Simulation summary

r2SCAN+rVV10 gives the reaction AsH2C(CH3)3(g) + CH3* → AsHC(CH3)3* + CH4(g) (exchange with a surface group; the molecule's H atom bonds to the surface group's C atom, and the rest of the molecule stays on the surface) at a surface Ga atom at the trench's edge on otherwise adsorbate-free β2(2×4) GaAs(001) (H bonded to a neighbouring As, A = 2.55 nm² per cell) (remark: not checked against measurements) an adsorption energy before reaction (negative if bound) of -1.07 eV, a reaction energy (from the separated reactants to the separated products) of -0.39 eV, a reaction energy (from the separated reactants to the adsorbed products, before desorption) of -0.64 eV and a desorption energy of the gaseous product of 0.25 eV.
HSE06 predicts that substitutional Sr on the Hf site complexed with substitutional Sr on the Hf site in ferroelectric orthorhombic HfO2 (charge 0, spin 1, about C1 symmetry, nucleus: O with 1 O at 2.07 Å and 4 Hf at 2.16 to 2.27 Å, 2.07 Å from the atom with the most spin) (remark: the electron may be partly the host's own) has a principal ¹⁷O hyperfine value (smallest in size) of -11.6 MHz, a principal ¹⁷O hyperfine value (middle in size) of -11.7 MHz, a principal ¹⁷O hyperfine value (largest in size) of -95.5 MHz and a core-polarization part of the isotropic ¹⁷O hyperfine coupling of 23.7 MHz.
r2SCAN predicts that an O atom (neighbours Zn at 1.98 Å (which has 4 O), Zn at 2.09 Å (4 O), In at 2.10 Å (4 O), Zn at 2.13 Å (3 O); 2.38 Å from the defect) at an O vacancy with one H 2.5 Å away (charge -1; as H on metal; the missing O was bonded to 1 In and 3 Zn; the metals nearest to the vacant site are In at 1.6 Å, Zn at 1.8 Å, Zn at 1.8 Å, Zn at 2.1 Å and In at 3.4 Å) in amorphous In-Zn-O with In:Zn = 1:2 (remark: such values missed their lab check; a learned potential made the glass; it may ionize in a larger cell; metals trap two of the electrons, and in HSE06 such forms are almost never as stable as charge +1) has a quadrupole coupling C_Q of ¹⁷O of 2.03 MHz and a field-gradient asymmetry η of 0.50.
r2SCAN+rVV10 gives a 3-atom Mn cluster on the bare, p(2×2)-reconstructed Si(100) surface with buckled dimers (most stable isomer lying flat on the surface) (remark: an atom lies within the surface; the flat form isn't level) a shortest Mn-Mn distance within the cluster of 2.72 Å, a shortest distance to a surface Si atom of 2.46 Å, a net Bader charge on the cluster of 1.68 e, a net Hirshfeld spin moment on the cluster of 3.9 μB and an adhesion energy against the free cluster frozen in this shape (positive if bound) of 7.46 eV.
r2SCAN+rVV10 gives N2 adsorption on GaN(0001) covered by OH on 0.75 and H2O on 0.25 of the top Ga atoms (0.95 intact molecules per nm²) (remark: the slab has an unscreened polarization field; the surface is metastable, as it has a lower form) a shortest hydrogen bond (O-H···N, from the surface's H to the acceptor) of 2.33 Å and a largest change in N-N bond length on adsorption of 0.000 Å.
rev-vdW-DF2 predicts that HNMe2 adsorbed on TiN(111), with a full layer of F in the places of the next N (1.08 intact molecules per nm²) (remark: not checked against measurements; an idealized termination) has an adsorption energy (negative if bound) of -0.28 eV.
HSE06 on r2SCAN geometries gives an In atom (neighbours O at 2.09, 2.19, 2.20 and 2.30 Å; H at 1.76 Å; nearest metal Ga at 3.18 Å; 1.76 Å from the defect) at an O vacancy holding one H (charge -1; as H on metal; the missing O was bonded to 1 In, 1 Ga and 2 Zn; nearest metals Ga at 1.7 Å, Zn at 1.9 Å, Zn at 1.9 Å, In at 2.6 Å and Ga at 3.2 Å) in amorphous phase of In-Ga-Zn-O with 4:2:3 cation stoichiometry (remark: such values missed their lab check, which had only other elements; a learned potential made the glass; metals trap two of the electrons, and in HSE06 such forms are almost never as stable as charge +1) a quadrupole coupling C_Q of ¹¹⁵In of -336 MHz and a field-gradient asymmetry η of 0.27.
r2SCAN on HSE06 geometries predicts that substitutional Ge on the Si site complexed with the Li interstitial in alpha-quartz SiO2 (space group P3221) (charge 0, spin 1/2, about C1 symmetry, nucleus: O with 1 Si at 1.61 Å, 1 Li at 1.87 Å and 1 Ge at 1.88 Å, 1.88 Å from the atom with the most spin) (remark: this charge is never the stable one; in a test radical the isotropic part was over 25% off the all-electron value) has an isotropic ¹⁷O hyperfine coupling a of -24.3 MHz and an axial ¹⁷O hyperfine coupling b (A∥ = a + 2b) of -1.92 MHz.